First-principles data

According to PBEsol on rescaled r2SCAN geometries, cleavage through a sheet of Ag on Cu sites in the (111) plane of Cu in Fm-3m (9.04 Ag per nm² or 1 per 2 primitive cells of the plane, neutral cell, cut between atomic planes 2.06 Å apart) (remark: the same calculation in r2SCAN missed its lab check) has an E_seg per Ag atom (bulk → relaxed cleavage surface, negative values weaken cohesion) of -0.45 eV and a relative change in relaxed work of separation with respect to the pure crystal of -19.9 %.